## Nb2WMo (F-43m), neutral Nb-on-Mo antisite, 32-atom cell
rMS-RPBEl results
density of states within about 0.4 eV of the Fermi level: 0.710 states/eV per atom

## Sc₃TiN₄ (Cmmm), neutral N vacancy (VN) (next to 4 Sc and 2 Ti), 32-atom supercell
r2SCAN results
density of states within about 0.4 eV of the Fermi level: 0.225 states/eV per atom

## Zr3InB (Pm-3m), neutral Zr vacancy, 35-atom cell
r²SCAN+SOC results
density of states within about 0.4 eV of the Fermi level: 0.538 states/eV per atom

## Cu₉Zn₂Ge (P4/mmm), neutral Ge vacancy (VGe), 48-atom supercell
HSE06 results
density of states within about 0.4 eV of the Fermi level: 0.224 states/eV per atom

## D019 WIr₃, Co dopant on an Ir site (CoIr), on 1 of 18 sublattice sites
HSE06 results
density of states within about 0.4 eV of the Fermi level: 0.455 states/eV per atom

## ScPt2Zn2Ga2 (R-3m), neutral Ga-on-Pt antisite, 28-atom cell
HISS results
density of states within about 0.4 eV of the Fermi level: 0.299 states/eV per atom

## AgSn₂ (I4/mmm), neutral Sn antisite on the Ag site (SnAg), 27-atom supercell
BEEF-vdW results
density of states within about 0.4 eV of the Fermi level: 0.408 states/eV per atom

## La8CuSn2 (P-1)
r²SCAN+SOC results
density of states within about 0.4 eV of the Fermi level: 1.055 states/eV per atom

## Mg₂Y₃ (P4/mmm), neutral Mg vacancy (VMg) (site 1 of 2), 40-atom supercell
r²SCAN+SOC results
density of states within about 0.4 eV of the Fermi level: 1.178 states/eV per atom

## Hf₅NbRu₆ (Immm), neutral Ru vacancy (VRu) (next to 6 Hf and 2 Nb), 24-atom supercell
HSE06 results
density of states within about 0.4 eV of the Fermi level: 0.212 states/eV per atom

## Zr₂VCo₂Cu (C2/m)
MVS results
density of states within about 0.4 eV of the Fermi level: 1.041 states/eV per atom

## CeCr2CSi2 (P4/mmm), neutral Si-on-C antisite, 24-atom cell
PBEsol results
density of states within about 0.4 eV of the Fermi level: 1.202 states/eV per atom

## Sc₂AgAl₂ (P4/mbm)
r2SCAN results
density of states within about 0.4 eV of the Fermi level: 0.658 states/eV per atom

## PtSnV2Se8 (C2/m)
HSE06+D3(BJ) results
density of states within about 0.4 eV of the Fermi level: 0.396 states/eV per atom
spin polarisation near the Fermi level: 37.19 %
largest spin moment on one atom: 1.843 μB

## AgCu₃Al₁₂ (Fmmm), Li dopant on a Cu site (LiCu) (next to 4 Ag and 8 Al), on 1 of 6 sublattice sites
PBEsol results
remark: doubtful: it relaxed to a cell whose proportions differ from the given one's by over 8%
density of states within about 0.4 eV of the Fermi level: 0.295 states/eV per atom

## Sr₅Cu₃ (Fmmm), Zn dopant on a Cu site (ZnCu) (8-fold site), on 1 of 12 sublattice sites
WC results
density of states within about 0.4 eV of the Fermi level: 0.685 states/eV per atom

## NbRhCu₄ (F-43m), vanadium dopant on a Nb site, on 1 of 4 sublattice sites
r²SCAN-L results
density of states within about 0.4 eV of the Fermi level: 0.489 states/eV per atom

## Ba₂Al₃ (P-1), neutral Al vacancy (VAl) (site 1 of 2), 30-atom supercell
r2SCAN results
density of states within about 0.4 eV of the Fermi level: 0.561 states/eV per atom

## YZnSn (P63/mmc)
N12 results
density of states within about 0.4 eV of the Fermi level: 0.230 states/eV per atom

## Zr₅Sn₃C (P6₃/mcm), Pb dopant on a Sn site (PbSn), on 1 of 12 sublattice sites
HSE06 results
density of states within about 0.4 eV of the Fermi level: 0.445 states/eV per atom

## Mg₅Ni (P-62m), Co dopant on a Ni site (CoNi), on 1 of 6 sublattice sites
r2SCAN results
density of states within about 0.4 eV of the Fermi level: 0.451 states/eV per atom
spin polarisation near the Fermi level: -10.73 %
largest spin moment on one atom: 1.826 μB

## dimanganese boride (I4/mcm), O dopant on a B site (OB), doped with 25% oxygen
PBEsol+U results
density of states within about 0.4 eV of the Fermi level: 0.897 states/eV per atom

## indium bismuthide (P4/nmm), Re dopant on an In site (ReIn), on 1 of 16 sublattice sites
PBEsol results
density of states within about 0.4 eV of the Fermi level: 0.423 states/eV per atom

## CoAl₅ (I4/mcm), neutral Co self-interstitial (Coᵢ), 24-atom supercell
PBEsol results
density of states within about 0.4 eV of the Fermi level: 0.371 states/eV per atom

## Nb3Si2 (P4/mbm)
PBEsol+SOC results
density of states within about 0.4 eV of the Fermi level: 0.599 states/eV per atom

## Ti6CuRhPt4 (I4/mmm)
r2SCAN results
density of states within about 0.4 eV of the Fermi level: 0.998 states/eV per atom
shear modulus (Hill average): 70.76 GPa
Young's modulus (Hill average): 189.6 GPa
energy of mixing from Ti3RhPt2 and Ti3CuPt2 in the P4/mmm structure: -6.893 meV/atom
Poisson's ratio (Hill average): 0.340
longitudinal speed of sound in a polycrystal: 5.050 km/s

## ScMn₃Ni₈ (P3m1), Cu dopant on a Mn site (CuMn) (next to 3 Mn, 12 Ni and 1 Sc), on 1 of 9 sublattice sites
r2SCAN results
density of states within about 0.4 eV of the Fermi level: 0.784 states/eV per atom
spin polarisation near the Fermi level: -50.06 %
net spin moment of the cell: 44.05 μB
largest spin moment on one atom: 4.029 μB

## perovskite Ti₃AlC, Mg dopant on an Al site (MgAl), on 1 of 8 sublattice sites
vdW-DF3-opt2 results
density of states within about 0.4 eV of the Fermi level: 0.665 states/eV per atom

## MgCuAs (P3m1), neutral Cu vacancy (VCu) (10-fold site), 54-atom supercell
HSE12s results
remark: doubtful: the average over energy may be far from the value at the Fermi level itself, and can even change the other way
density of states within about 0.4 eV of the Fermi level: 0.053 states/eV per atom

## Hf₃Ti₃C₂N₄ (P3m1), W dopant on a Hf site (WHf) (site 3 of 3), on 1 of 12 sublattice sites
r2SCAN results
density of states within about 0.4 eV of the Fermi level: 0.314 states/eV per atom

## Sc₃HfCu₂ (P4/mmm)
LDA results
density of states within about 0.4 eV of the Fermi level: 1.047 states/eV per atom

## Pt₃Bi₄Te₂ (P31m)
r²SCAN+SOC results
density of states within about 0.4 eV of the Fermi level: 0.394 states/eV per atom